Task: estimate the GGA-PBE result for MoCr₂Si₆ (molybdenum chromium silicide) (space group No. 21).
Answer: largest Mo–ligand distance in the first coordination shell 2.596 Å